First-principles data

cyclo[CH(SiCl3)CHCHCHCH]/NbSi2(10-12) adsorption system (Si-terminated surface)
functional: optB88-vdW//rev-vdW-DF2
remark: the same calculation in rev-vdW-DF2 missed its lab check on binding energies
harmonic free energy of adsorption at 10 Pa (200 °C): 0.13 eV
harmonic free energy of adsorption at 10 Pa (300 °C): 0.44 eV
harmonic free energy of adsorption at 10 Pa (400 °C): 0.74 eV

RuCp2 adsorbed on Ru/Si-terminated CsCl-type RuSi(110)
functional: rev-vdW-DF2
remark: this method missed its lab check on binding energies
harmonic free energy of adsorption at 10 Pa (200 °C): 0.63 eV
harmonic free energy of adsorption at 10 Pa (300 °C): 0.87 eV
harmonic free energy of adsorption at 10 Pa (400 °C): 1.11 eV

adsorbed Si3H8 on the Si termination of C49-TiSi2(021) (indexed with a < c < b)
functional: optB88-vdW//rev-vdW-DF2
remark: the same calculation in rev-vdW-DF2 missed its lab check on binding energies; an adsorbate has partly split
harmonic free energy of adsorption at 10 Pa (200 °C): 0.53 eV
harmonic free energy of adsorption at 10 Pa (300 °C): 0.82 eV
harmonic free energy of adsorption at 10 Pa (400 °C): 1.10 eV

HCN(ads) on CoSi2(110) with Co/Si termination
functional: rev-vdW-DF2
remark: this method missed its lab check on binding energies
harmonic free energy of adsorption at 10 Pa (200 °C): -0.19 eV
harmonic free energy of adsorption at 10 Pa (300 °C): 0.07 eV
harmonic free energy of adsorption at 10 Pa (400 °C): 0.33 eV

SiH2Br2 adsorbed on the Mo(111) surface
functional: rev-vdW-DF2
remark: this method missed its lab check on binding energies; some starts fell apart, so it may be short-lived
harmonic free energy of adsorption at 10 Pa (200 °C): 0.32 eV
harmonic free energy of adsorption at 10 Pa (300 °C): 0.56 eV
harmonic free energy of adsorption at 10 Pa (400 °C): 0.81 eV

Ru(Me-amd)2(CO)2 adsorbed on Ru(0001), Me-amd: N,N'-dimethylacetamidinate
functional: r²SCAN+rVV10//rev-vdW-DF2
remark: the same calculation in rev-vdW-DF2 missed its lab check on binding energies
harmonic free energy of adsorption at 10 Pa (200 °C): -2.41 eV
harmonic free energy of adsorption at 10 Pa (300 °C): -2.00 eV
harmonic free energy of adsorption at 10 Pa (400 °C): -1.61 eV

C6H6 adsorbed on an aluminum-terminated γ-TiAl(110) slab
functional: optB88-vdW//rev-vdW-DF2
remark: the same calculation in rev-vdW-DF2 missed its lab check on binding energies
harmonic free energy of adsorption at 10 Pa (200 °C): 0.53 eV
harmonic free energy of adsorption at 10 Pa (300 °C): 0.75 eV
harmonic free energy of adsorption at 10 Pa (400 °C): 0.96 eV

surface-bound SiClI3 on silicon-terminated NiSi2(111)
functional: optB88-vdW//rev-vdW-DF2
remark: the same calculation in rev-vdW-DF2 missed its lab check on binding energies
harmonic free energy of adsorption at 10 Pa (200 °C): 0.51 eV
harmonic free energy of adsorption at 10 Pa (300 °C): 0.78 eV
harmonic free energy of adsorption at 10 Pa (400 °C): 1.05 eV

CH2NH adsorbed on Pt(111)
functional: r²SCAN+rVV10//rev-vdW-DF2
remark: the same calculation in rev-vdW-DF2 missed its lab check on binding energies
harmonic free energy of adsorption at 10 Pa (200 °C): -0.52 eV
harmonic free energy of adsorption at 10 Pa (300 °C): -0.24 eV
harmonic free energy of adsorption at 10 Pa (400 °C): 0.04 eV

HI adsorbed on Ni-terminated δ-Ni2Si(100) (axes b < a < c)
functional: rev-vdW-DF2
remark: this method missed its lab check on binding energies
harmonic free energy of adsorption at 10 Pa (200 °C): 0.30 eV
harmonic free energy of adsorption at 10 Pa (300 °C): 0.51 eV
harmonic free energy of adsorption at 10 Pa (400 °C): 0.72 eV

SiH3I adsorbed on Cu(111)
functional: r²SCAN+rVV10//rev-vdW-DF2
remark: the same calculation in rev-vdW-DF2 missed its lab check on binding energies
harmonic free energy of adsorption at 10 Pa (200 °C): 0.07 eV
harmonic free energy of adsorption at 10 Pa (300 °C): 0.33 eV
harmonic free energy of adsorption at 10 Pa (400 °C): 0.57 eV

TiF4 adsorbed on Al-terminated Al3Ti(110)
functional: optB88-vdW//rev-vdW-DF2
remark: the same calculation in rev-vdW-DF2 missed its lab check on binding energies
harmonic free energy of adsorption at 10 Pa (200 °C): -1.12 eV
harmonic free energy of adsorption at 10 Pa (300 °C): -0.85 eV
harmonic free energy of adsorption at 10 Pa (400 °C): -0.58 eV